Calculated properties

crystal	symmetry	case	method	result
Be	P6_3/mmc	strained +3.6% in shear between [0001] and [11-20]	DFT-r2SCAN	mean NN distance 2.177 Å; distance from beryllium to the closest atom in its first coordination shell 2.177 Å; d_max from Be to its first coordination shell 2.266 Å
AgLa	Pm-3m	with the lattice vectors of MgLa	DFT-PBEsol	mean NN distance 3.382 Å; average of the 8 shortest interatomic distances from the Ag site 3.382 Å
Er2SbO2	I4/mmm	with the lattice vectors of La2SbO2	DFT-PBEsol	mean NN distance 2.545 Å; average of the 4 shortest interatomic distances from the Er site 2.245 Å
SrSeS	Cmcm	with the lattice vectors of BaSeS	HSE06+D3	mean NN distance 2.576 Å; average of the 9 shortest interatomic distances from the Sr site 3.281 Å
orthorhombic BaTiO3	-	strained +0.75% in shear between [001] and [010]	DFT-r2SCAN	mean NN distance 2.063 Å; distance from barium to the closest atom in its first coordination shell 2.771 Å; d_max from Ba to its first coordination shell 2.978 Å
Pb3GeO6	R-3	with the lattice vectors of Pb3SnO6	DFT-r2SCAN	mean NN distance 2.112 Å; average of the 6 shortest interatomic distances from the Ge site 1.962 Å
cubic antiperovskite Sr3PbO	-	(110) biaxial strain, ε_∥ = +2%, ε_⊥ = 0	DFT-r2SCAN	mean NN distance 2.824 Å; distance from lead to the closest atom in its first coordination shell 3.654 Å; d_max from Pb to its first coordination shell 3.727 Å
Ca3Al	P4/mmm	on the lattice of Ca3Mg	DFT-PBEsol	mean NN distance 3.680 Å; average of the 12 shortest interatomic distances from the Al site 3.680 Å
LuAsO4	P2/c	with the lattice vectors of LuVO4	DFT-PBEsol	mean NN distance 1.805 Å; average of the 4 shortest interatomic distances from the As site 1.738 Å
VTaCB	P-6m2	with the lattice vectors of VTaCN	DFT-r2SCAN	mean NN distance 2.041 Å; average of the 5 shortest interatomic distances from the B site 2.079 Å
Pt2Mo-type VNi2	-	(010) biaxial strain, ε_∥ = +1.6%, ε_⊥ = 0	DFT-r2SCAN	mean NN distance 2.519 Å; distance from nickel to the closest atom in its first coordination shell 2.515 Å; d_max from Ni to its first coordination shell 2.566 Å
LiNbO2	P63/mmc	+2% biaxial strain in the (10-10) plane, other dimensions held	DFT-r2SCAN	mean NN distance 2.131 Å; distance from lithium to the closest atom in its first coordination shell 2.129 Å; d_max from Li to its first coordination shell 2.172 Å
ZrZnCu	P-6m2	with the lattice vectors of ZrAuCu	DFT-r2SCAN	mean NN distance 2.699 Å; average of the 11 shortest interatomic distances from the Zn site 2.857 Å
Cu5Si	R32	on the lattice of Cu5Ge	DFT-r2SCAN	mean NN distance 2.561 Å; average of the 12 shortest interatomic distances from the Si site 2.568 Å
rock-salt MgTe	-	(001) biaxial strain, ε_∥ = +1.5%, ε_⊥ = 0	DFT-r2SCAN	mean NN distance 2.972 Å; distance from magnesium to the closest atom in its first coordination shell 2.972 Å; d_max from Mg to its first coordination shell 3.017 Å
ordered Hf0.5Zr0.5S2	C2/m	uniaxial strain ∥ [010]: -4.5%, transverse dimensions constant	r²SCAN+D3(BJ)	mean NN distance 2.521 Å; distance from sulfur to the closest atom in its first coordination shell 2.509 Å; d_max from S to its first coordination shell 2.564 Å